[transition-state theory on r2SCAN+rVV10] ZrSiO₄ glass, reaction Si-O + NH3 → Si-NH2 + H-O of one molecule with one Si-O bond, single site picked for low TS energy, d(Si–O) = 1.64 Å, attacked Si coordination 4 O, leaving O coordination 1 Si + 2 Zr, angles to the bond at that O = 100°, 137° (remark: not checked against measurements; a learned potential made the glass; other bonds change too; includes the molecule's move from another atom, where it may react more easily; no tunnelling or back reaction): log10 of the pre-exponential factor in s⁻¹ at 25 °C, including the zero-point contribution = 14.4, log10 of the pre-exponential factor in s⁻¹ at 400 °C, including the zero-point contribution = 13.2, log10 of the pre-exponential factor in s⁻¹ at 900 °C, including the zero-point contribution = 12.8
[transition-state theory on r2SCAN+rVV10] amorphous GeSe, reaction Ge-Ge + HF → Ge-F + H-Ge of one molecule with one Ge-Ge bond, at one 2.53 Å bond picked as typical, with the attacked Ge bonded to 2 Se and 2 Ge, and the leaving Ge to 2 Se and 2 Ge at angles of 95°, 108° and 139° to the bond (remark: not checked against measurements; a learned potential made the glass; no tunnelling or back reaction): log10 of the pre-exponential factor in s⁻¹ at 25 °C, including the zero-point contribution = 14.9, common logarithm of the rate constant in s⁻¹ at T = 400 °C, given a molecule neighboring the bond = -0.3, log10 of the reaction rate per bond in s⁻¹ at 400 °C, in equilibrium with the gas at 1 bar = -5.1, log10 of the pre-exponential factor in s⁻¹ at 400 °C, including the zero-point contribution = 13.8, common logarithm of the rate constant in s⁻¹ at T = 900 °C, given a molecule neighboring the bond = 5.4, log10 of the reaction rate per bond in s⁻¹ at 900 °C, in equilibrium with the gas at 1 bar = -0.2
[transition-state theory on r2SCAN+rVV10] a-SiOC (9 at.% C, H-free, Si₄₂C₁₀O₆₄ supercell), reaction Si-C + HCl → Si-Cl + H-C of one molecule with one Si-C bond, at a representative 1.89 Å Si–C bond, with the attacked Si coordinated by 2 O and 2 C, and the leaving C by 4 Si at 84°, 103° and 112° to that bond (remark: not checked against measurements; the glass is a bond-switching model; other bonds change too; rough, as the saddle's unstable mode wasn't resolved; no tunnelling or back reaction): log10 of the pre-exponential factor in s⁻¹ at 25 °C, including the zero-point contribution = 13.2, common logarithm of the rate constant in s⁻¹ at T = 400 °C, given a molecule neighboring the bond = -7.5, log10 of the reaction rate per bond in s⁻¹ at 400 °C, in equilibrium with the gas at 1 bar = -27.3, log10 of the pre-exponential factor in s⁻¹ at 400 °C, including the zero-point contribution = 13.0, common logarithm of the rate constant in s⁻¹ at T = 900 °C, given a molecule neighboring the bond = 1.1, log10 of the reaction rate per bond in s⁻¹ at 900 °C, in equilibrium with the gas at 1 bar = -13.5
[transition-state theory on r2SCAN+rVV10] low-k organosilicate glass (SiCOH) with a 1:1 CH3:Si ratio (Si₂₂C₂₂O₃₃H₆₆ supercell), reaction Si-O + CH3OH → Si-OCH3 + H-O of one molecule with one Si-O bond, one bond chosen as representative, 1.62 Å long, coordination 3 O + 1 C at the attacked Si and 2 Si at the leaving O, angle at that O 132° (remark: not checked against measurements; the glass is a bond-switching model; no tunnelling or back reaction): log10 of the pre-exponential factor in s⁻¹ at 900 °C, including the zero-point contribution = 12.6
[transition-state theory on r2SCAN+rVV10] amorphous Hf2Si2O5N2, reaction Si-N + H2 → Si-H + H-N of one molecule with one Si-N bond, at one 1.74 Å bond picked as typical, with the attacked Si bonded to 1 O and 3 N, and the leaving N to 2 Si and 1 Hf at angles of 91° and 138° to the bond (remark: not checked against measurements; a learned potential made the glass; other bonds change too; the attacked bond doesn't fully break; no tunnelling or back reaction): log10 of the pre-exponential factor in s⁻¹ at 25 °C, including the zero-point contribution = 12.2, log10 of the pre-exponential factor in s⁻¹ at 400 °C, including the zero-point contribution = 12.1, log10 of the pre-exponential factor in s⁻¹ at 900 °C, including the zero-point contribution = 12.0
[transition-state theory on r2SCAN+rVV10] a-SiO₂ with OH:Si = 1:6 (Si₃₆O₇₅H₆ cell), reaction Si-O + HBr → Si-Br + H-O of one molecule with one Si-O bond, one site chosen for a low-lying TS, d(Si–O) = 1.63 Å, ∠Si–O–Si = 136°, 4 O on the attacked Si, 2 Si on the leaving O (remark: not checked against measurements; the glass is a bond-switching model; rough, as the saddle's unstable mode wasn't resolved; no tunnelling or back reaction): log10 of the pre-exponential factor in s⁻¹ at 900 °C, including the zero-point contribution = 11.8
[transition-state theory on r2SCAN+rVV10] amorphous Si4O5N2, reaction Si-O + HCl → Si-Cl + H-O of one molecule with one Si-O bond, at one 1.61 Å bond picked as typical, with the attacked Si bonded to 2 O and 2 N, and the leaving O to 2 Si at an angle of 167° to the bond (remark: not checked against measurements; a learned potential made the glass; the highest of 2 saddles; a higher saddle may lie on the way; no tunnelling or back reaction): log10 of the pre-exponential factor in s⁻¹ at 900 °C, including the zero-point contribution = 12.5